Computed values

Crystal & Symmetry & System & Theory & Remark & Result \\
\hline
HfZrO4 (hafnium zirconate) & Pc & substitutional strontium impurity at the hafnium site neighboring a substitutional tantalum impurity at the hafnium site (Sr_Hf–Ta_Hf), polar orthorhombic phase, Hf and Zr in alternate (001) planes, charge -2, spin 1/2, about C1 symmetry, nucleus: Ta with 7 O at 2.02 to 2.33 Å, part of the defect and with the most spin & DD-PBE0 on HSE06 geometries & - & net spin on the atom (in its Voronoi cell) 0.673 electrons \\
the gas-phase oxidative addition Mo(C6H6)(CO)2 + SiH2Cl2 → Mo(SiH2Cl)(C6H6)Cl(CO)2 & - & - & PBE0-D3(BJ)//ωB97X-D3(BJ) & the same calculation in ωB97M-V missed its lab check on transition metals' reaction enthalpies; the path may end in a higher isomer of the product & reaction enthalpy at 298 K -107.4 kJ/mol \\
cleavage of the indium-nitrogen (In-N) bond of the InN model cluster In(OH)F(H2O)-NHIn(OH)2(H2O) by H2O2 in water, the O-O bond of H2O2 remaining whole & - & 3 additional explicit water molecules, 1 M etchant, pathway in which the metal first binds the incoming group & ωB97M-V/SMD//B3LYP-D4 & this method missed its lab check; includes the metal's uptake of water; the metal may hold too few waters; forms with a further bridge, which can be much lower, were left out & electronic energy of the reactant complex relative to the separated reactants -118.3 kJ/mol; electronic energy of the first transition state relative to the separated reactants (In-O forms) -101.4 kJ/mol; electronic energy of the intermediate relative to the separated reactants (with the bond whole and a new group other than water on the metal) -110.8 kJ/mol; electronic energy of the second transition state relative to the separated reactants (In-N breaks and H transfer) -47.8 kJ/mol; electronic energy of the product complex relative to the separated reactants -110.3 kJ/mol \\
hydroxylated (101) face of α-cristobalite SiO2 with 4.9 OH nm⁻² present as single silanols & - & band of the Si-O stretch of OH bonded to Si (mixed with the bend of OH bonded to Si; motion of the slab's own bonds; 5 modes per cell) at the reacting site before the step O-H* + Hf(MeCp)2Me(OMe) → O-Hf(MeCp)Me(OMe)* + MeCpH, A_cell = 1.6 nm² & GGA-PBEsol & - & mean length of the stretching bonds 1.641 Å \\
bare monoclinic ZrO2(-111) & - & surface Zr atom (bonded to 6 O and H; 1.4 Å below the adsorbate-free surface's top heavy atom) beside intact adsorbed SiH2(NHtBu)2, coverage 0.75 per nm² & HSE06 ΔSCF on r2SCAN+rVV10 geometries & its lab check passed, but had no case like this; its calibration, in a metal, may not carry over; less sure for a transition metal in a compound & core-level Zr 3d5/2 binding energy (from the vacuum level of the adsorbate-free surface, calibrated to one measured line) 186.77 eV \\
oxidative addition IrCl3(g) + H2O(g) → IrH(OH)Cl3(g) & - & - & PW6B95-D3(BJ)//ωB97X-D3(BJ) & the same calculation in ωB97M-V missed its lab check on transition metals' reaction enthalpies; strong spin-orbit coupling is left out & reaction enthalpy at 298 K -2.1 kJ/mol \\
fluorinated alpha-Al2O3(0001), 15.3 F/nm² & - & ligand transfer F* + TiCl4 → Cl* + TiFCl3, which hands Cl to a top Al atom (originally bonded to 3 O and 3 F; already with 1 Cl in place of as many F), A = 1.37 nm² per surface cell & RPBE//r2SCAN+rVV10 & not checked against measurements; a surface atom is also pulled from its site & reaction energy (from the separated reactants to the adsorbed products, before desorption) 1.58 eV \\
glassy As2Se3 & - & reaction As-Se + H2 → As-H + H-Se of one molecule with one As-Se bond, for one 2.67 Å As–Se bond chosen for its low-energy transition state, attacked As coordinated by 3 Se, leaving Se by 2 As, As–Se–As angle 108° & PBE0-D3(BJ) on r2SCAN+rVV10 geometries & the same calculation in r2SCAN+rVV10 missed its lab check on reaction energies; a learned potential made the glass & reaction energy (from the free gas and the empty glass, negative if favourable) 0.40 eV \\
wet-etch step in which aqueous NH2O⁻ breaks the Ge-Si bond of the SiGe cluster model Ge(SiH3)3-SiH3 & - & explicit solvation by 3 extra waters, 1 molar etchant, direct channel, not via an adduct & B3LYP-D4/C-PCM & this method missed its lab check; rough, as its top isn't a saddle; ωB97M-V's barriers for Ge and SiGe are far above those from measured etch rates & Gibbs energy rise at 25 °C (between the two points that set ωB97M-V's barrier) 154.2 kJ/mol \\
HfO2 (hafnium(IV) oxide) & Pca21 & substitutional lanthanum impurity at the hafnium site (La_Hf), charge 0, spin 1/2, about C1 symmetry, nucleus: Hf with 7 O at 2.03 to 2.27 Å, 4.01 Å from the atom with the most spin & r2SCAN on HSE06 geometries & a lower, rearranged state exists; the electron may be partly the host's own & net spin on the atom (in its Voronoi cell) 0.006 electrons \\
phosphorus atom adsorbed on the (110) surface of niobium & - & 1.6 P atoms per nm², energetically preferred site & BEEF-vdW on rescaled rev-vdW-DF2 geometries & the same calculation in rev-vdW-DF2 missed its lab check on pure metals & adsorption energy (P taken from gaseous PH3 minus 3/2 H2, negative if exothermic) -2.17 eV \\
hafnon (hafnium(IV) silicate) & - & substitutional fluorine impurity at the oxygen site neighboring a substitutional nitrogen impurity at the oxygen site (F_O–N_O), charge +1, spin 1/2, about Cs symmetry, nucleus: O with 1 Si at 1.63 Å and 2 Hf at 2.11 to 2.29 Å, 2.76 Å from the atom with the most spin, mean of 2 alike & HSE06 & - & isotropic ¹⁷O hyperfine coupling a -10.3 MHz; axial ¹⁷O hyperfine coupling b (A∥ = a + 2b) -4.48 MHz; net spin on the atom (in its Voronoi cell) 0.025 electrons; net s spin on the atom (in its PAW sphere) 0.001 electrons; net p spin on the atom (in its PAW sphere) 0.021 electrons \\
Bi_i in amorphous Ti42Si8N50 & - & relaxed from the largest voids, site-averaged & PBEsol on r2SCAN geometries & the same calculation in r2SCAN missed its lab check; a learned potential made the glass; other atoms move most in some hops; single hops understate the barrier to diffusion & barrier of the easiest single hop 3.12 eV; solution energy at the easiest hop's saddle (against bulk Bi) 3.64 eV \\
4H-SiC & P63mc & O on C's site next to interstitial H, on the hexagonal site of C, net spin 0 μB at charge +3 and 1 μB at charge +2 & DD-r2SCAN & one charge is never the lowest (negative U); the pair isn't bound at some charges & mass-weighted displacement ΔQ between the charge states (+3/+2) 4.14 amu^½ Å; largest displacement of an atom between the charge states (+3/+2) 0.85 Å \\
Mo (molybdenum) & Im-3m & ordered alloy with Te substituting for 1 of 16 Mo atoms, Mo15Te cell in Pm-3m, no net charge, uniaxial-stress tension in [100], other stress components zero & r²SCAN & - & transverse strain (perpendicular to the load and to [010], at 13.4% tensile strain) -4.0 %; transverse strain (perpendicular to the load and to [010], at 15% tensile strain) -4.6 %; transverse strain (perpendicular to the load and to [010], at 17.5% tensile strain) -5.7 % \\
gas-phase dissociation Ru(CO)(tBu-dad) → Ru(CO) + tBu-dad & - & tBu-dad: 1,4-di-tert-butyl-1,4-diazabutadiene & r2SCAN-D4//ωB97X-D3(BJ) & not checked against measurements; a ground state's spin is unsure & bond dissociation energy at 0 K 3.05 eV \\